Computed values

When TaTiMo2P4 (Pmm2) is calculated with mBEEF, the computed band gap E$_g$ is 0.00 eV. When Na$_2$Cd$_2$F$_4$BrCl (I4mm) is calculated with SevenNet-0 (machine-learned potential), the second-order elastic constant C$_{44}$ is 0.63 GPa, the Voigt-Reuss-Hill Poisson ratio ν$_{VRH}$ is 0.413, the longitudinal wave velocity of the polycrystalline aggregate is 2.876 km s⁻¹, the transverse elastic wave velocity in the polycrystal is 1.107 km s⁻¹ and the Debye temperature from elastic wave velocities is 135.2 K. When Ti$_2$In (Cmcm) (under biaxial strain of -1.5% in the (001) plane) is calculated with PET-OMat-S (machine-learned potential), the elastic strain energy is 5.355 meV atom⁻¹ and the average in-plane stress (σ$_{xx}$ + σ$_{yy}$)/2 (tensile > 0) is -3.216 GPa. When BaGa$_3$In (Fmm2) is calculated with r2SCAN-L, the computed band gap E$_g$ is 0.00 eV. When digallium pentatelluride (C2/m) is calculated with r2SCAN+D3(BJ), the direction-averaged hole mass m$_h$ (harmonic mean) is 0.295 m₀. We ran HSE06 on ZrRu$_3$B (Pm-3m) and found that its softest optical mode frequency at q = 0 (negative if unstable) is 164.8 cm⁻¹. We ran r2SCAN on MgLiCuSnS$_4$ (I-4) (under biaxial strain of +2% in the (001) plane) and found that its cell volume per atom is 21.6 Å^3/atom. When VPt (P4/mmm) (+2% biaxial strain in the (001) plane, other dimensions held) is calculated with PET-OMat-S (machine-learned potential), the softest optical mode frequency at q = 0 (negative if unstable) is 149.8 cm⁻¹. We ran LDA on Fe2AlSi (P4/mmm) (-3.6% biaxial strain in the (100) plane, other dimensions held) and found that its DOS near E$_F$ (about ±0.2 eV) is 0.746 states/eV per atom, its average v$_F$ is 3.192 10⁵ m/s, its elastic strain energy is 51.46 meV atom⁻¹ and its average in-plane stress (σ$_{xx}$ + σ$_{yy}$)/2 (tensile > 0) is -24.11 GPa. When TaMo4 (I4/m) (+3.6% biaxial strain in the (001) plane, other dimensions held) is calculated with r2SCAN, the softest optical mode frequency at q = 0 (negative if unstable) is 136.4 cm⁻¹. We ran r2SCAN on Nb3N2 (R-3c) and found that its room-temperature resistivity is 47.4 μΩ·cm. We ran r2SCAN on BAl$_3$P$_2$As$_2$ (Pmm2) and found that its cell volume per atom is 19.3 Å^3/atom. We ran r2SCAN on carborundum (Imm2) (at a pressure of 8 GPa) and found that its longest Si–neighbour distance in the first coordination sphere is 1.929 Å and its (V − V$_0$)/V$_0$ is -3.786 %. We ran SCAN+rVV10 on Fe$_7$Pd (R-3m) and found that its net magnetization is 2.46 μB per atom. We ran WC on YHfB$_4$ (P6/mmm) ((1+1) SL) and found that its formation energy from the elements is -0.87 eV per atom. When ordered GeS$_{0.25}$Se$_{0.5}$Te$_{0.25}$ (P4mm) is calculated with r2SCAN, the CBM effective mass is 0.21 m₀. We ran HSE06 on KLiBe2P2 (C2/m) and found that its cell volume per atom is 17.0 Å^3/atom. We ran TM on Li$_2$CrInO$_4$ (C2/m) and found that its net magnetization is 0.00 μB per atom. We ran HISS on ScRhPt2 (#123) and found that its DOS near E$_F$ (about ±0.2 eV) is 0.533 states/eV per atom, its average v$_F$ is 6.140 10⁵ m/s, its Hill-averaged shear modulus G$_H$ is 121.3 GPa, its Young's modulus E in the Hill approximation is 309.1 GPa, its second-order elastic constant C$_{11}$ is 347.1 GPa and its second-order elastic constant C$_{12}$ is 172.4 GPa. When Sc$_3$AgGa$_2$ (P4/mmm) is calculated with PET-OMAD-S (machine-learned potential), the second-order elastic constant C$_{44}$ is 63.73 GPa, the Voigt-Reuss-Hill Poisson ratio ν$_{VRH}$ is 0.331, the longitudinal wave velocity of the polycrystalline aggregate is 4.660 km s⁻¹, the transverse elastic wave velocity in the polycrystal is 2.342 km s⁻¹ and the Debye temperature from elastic wave velocities is 295.3 K. We ran HSE06 on CrWPt$_{10}$ (I4/mmm) (remark: doubtful) and found that its cell volume per atom is 15.0 Å^3/atom. When Cs$_5$AuSOSe (P4mm) is calculated with PBEsol, the computed band gap E$_g$ is 1.72 eV. We ran r2SCAN on PtCuAgSb (F-43m) and found that its softest optical mode frequency at q = 0 (negative if unstable) is 77.64 cm⁻¹. We ran HSE06 on GaAlNP (P3m1) (uniaxial strain ∥ [0001]: +4.5%) and found that its cell volume per atom is 15.8 Å^3/atom.